We ran hybrid DFT (HSE06) on silver zinc gallium sulfide (AgZn$_{2}$GaS$_{4}$) [I$\bar{4}$2m, No. 121] and found that its computed direct gap E$_{g}$^dir is 2.66 eV, its computed fundamental gap including spin–orbit effects is 2.65 eV, its density is 4.35 g/cm^3 and its signed distance to the hull of all other phases (positive above) is 8 meV atom⁻¹. We ran hybrid DFT (HSE06) on Ga$_{4}$Se$_{3}$Te [P6$_{3}$mc, No. 186] and found that its valence-band N$_{v}$*K* at the HSE06 level is 3.0, its m$_{h}$* in the lightest direction (HSE06) is 0.20 m0, its min[E$_{VB1}$(k) − E$_{VB2}$(k)] for the top two valence bands near the VBM (HSE06) is 0.00 eV, its assured hole complexity factor calculated with the HSE06 hybrid functional is 3.0 and its assured DOS mass m$_{d}$* for holes from HSE06 is 0.62 m0. When the (100) surface plane of Ti-Ni-In compound Ti$_{2}$Ni$_{2}$In [P4$_{2}$/mnm, No. 136] (ISPIN = 1) is calculated with DFT (r2SCAN), the E$_{surf}$ is 2.11 J m⁻². We ran DFT-PBEsol on Cd$_{4}$SSe$_{3}$ [Pmn2$_{1}$, No. 31] (temperature: 300) and found that its PBEsol phonon thermal conductivity in the c direction at room temperature from the Boltzmann transport equation is 6.84 W m-1 K-1. We ran DFT (r2SCAN) on type-I clathrate K$_{4}$Si$_{23}$ and found that its density is 2.44 g/cm^3, its signed distance to the hull of all other phases (positive above) is 11 meV atom⁻¹, its cohesion energy is 4.13 eV atom⁻¹ and its electronic DOS g(E$_{F}$) is 0.37 per eV per atom. Experimentally, K4Si23 (Pm-3n) has a density of 2.439 g/cm³ (single crystal, X-ray). When Fe$_{6}$Ge$_{2}$Si [P$\bar{6}$2m, No. 189] is calculated with DFT (r2SCAN), the maximum local magnetic moment is 2.64 μ_B, the spontaneous magnetization is 1.40 T, the absolute spin polarisation at the Fermi level is 52 % and the energetic preference for ferromagnetism over the lowest-lying alternative ordering is 50 meV per magnetic atom. When Nd2Co3Al9 [Cmcm] is calculated with DFT-PBEsol (remark: 4f moments left out), the total magnetic moment per atom is 0.00 Bohr magnetons per atom. We ran r2SCAN with independent particles and HSE06's gap on BaBiLuO$_{6}$Sr [Pc, No. 7] (gap: HSE06, wavelength: 302, thickness: 500) and found that its polarization-dependent absorption edge shift is 0.04 eV, its absorption coefficient at 302 nm is 13.81 per μm, its photovoltaic efficiency limit for an absorber thickness of 500 nm is 0.6 %, its ε$_{∞}$ (IPA) is 4.19 and its reciprocal dispersive power is 19.9. We ran DFT (r2SCAN) on LaPt2Si2 [P4/nmm] and found that its G is 57 GPa and its elastic modulus (E) is 151 GPa. When the La-Sc-Al compound La$_{2}$ScAl$_{3}$ [R$\bar{3}$m, No. 166] is calculated with DFT (r2SCAN), the total magnetic moment per atom is 0.00 Bohr magnetons per atom. We ran DFT (r2SCAN) on the (111) surface plane of Ca-Pd-Ga compound Ca$_{3}$Pd$_{2}$Ga$_{2}$ [Pbcm, No. 57] and found that its vacuum work function is 2.89 eV. We ran DFT (r2SCAN) on GeO$_{7}$Y$_{3}$ [C222$_{1}$, No. 20] and found that its computed direct gap E$_{g}$^dir is 0.41 eV. We ran DFT (r2SCAN) on the (0001) surface of ScHfN [P3m1] and found that its E$_{surf}$ is 1.67 J m⁻². When silver cadmium gallium telluride (AgCd$_{2}$GaTe$_{4}$) [I$\bar{4}$2m, No. 121] (temperature: 900, bands: hse06, carriers: holes, doping: 19) is calculated with strained cells' stresses (r2SCAN+rVV10), the longitudinal elastic stiffness given to AMSET is 66 GPa. We ran r2SCAN+rVV10 on CdMg$_{2}$Se$_{2}$Te [Cmc2$_{1}$, No. 36] and found that its mean atomic volume is 28.9 Å³ per atom. We ran DFT (r2SCAN) on ruthenium oxide (RuO$_{2}$) [I4$_{1}$/amd, No. 141] and found that its total magnetic moment per atom is 0.00 Bohr magnetons per atom. We ran DFT-PBEsol on the Ti-V compound TiV$_{2}$ [I4/mmm, No. 139] and found that its density is 5.85 g/cm^3, its signed distance to the hull of all other phases (positive above) is 42 meV atom⁻¹ and its electronic DOS g(E$_{F}$) is 1.48 per eV per atom. When mercury cadmium telluride (HgCd$_{4}$Te$_{5}$) [I$\bar{4}$, No. 82] (temperature: 300) is calculated with r2SCAN+rVV10, the maximum directional lattice thermal conductivity at room temperature from the Boltzmann transport equation with r2SCAN is 1.49 W m-1 K-1, the r2SCAN-BTE orientationally averaged lattice thermal conductivity at room temperature in the isotopically pure limit is 1.42 W m-1 K-1, the four-phonon (4ph) share of scattering among the phonons responsible for heat transport at room temperature from the Peierls–Boltzmann equation in r2SCAN is 30.0 %, the thermal-conductivity-weighted median phonon mean free path at room temperature from r2SCAN BTE calculations is 94.5 nm, the a-axis lattice thermal conductivity at room temperature (r2SCAN, phonon BTE) is 1.49 W m-1 K-1 and the b-axis κ$_{l}$ at room temperature obtained by solving the BTE with the r²SCAN functional is 1.49 W m-1 K-1. We ran strained cells' levels (r2SCAN, without spin-orbit coupling) on CuGa3As2Se2 [P-4m2] and found that its deformation potential Ξ of the conduction band is 6.9 eV. When Al$_{2}$GeN$_{4}$Zn [I$\bar{4}$2m, No. 121] is calculated with r2SCAN+rVV10, the density is 4.77 g/cm^3, the signed distance to the hull of all other phases (positive above) is 9 meV atom⁻¹ and the cohesion energy is 5.08 eV atom⁻¹. We ran DFT (r2SCAN) on the (01$\bar{1}$2) surface plane of calcium indium oxide (CaIn$_{5}$O$_{8}$) [R$\bar{3}$m, No. 166] and found that its E$_{surf}$ is 0.70 J m⁻². When Cl$_{2}$S$_{2}$Sn$_{3}$ [C2/m, No. 12] is calculated with optB86b-vdW, the total magnetic moment per atom is 0.00 Bohr magnetons per atom. When the Ti-Zn-In compound Ti$_{6}$Zn$_{5}$In [P4/mmm, No. 123] is calculated with DFT (r2SCAN), the mean atomic volume is 15.8 Å³ per atom. When magnesium mercury cadmium telluride (MgHg$_{2}$CdTe$_{4}$) [I$\bar{4}$2m, No. 121] (temperature: 300) is calculated with hybrid DFT (HSE06), the lattice thermal conductivity along the c axis at room temperature (BTE, HSE06) is 1.05 W m-1 K-1.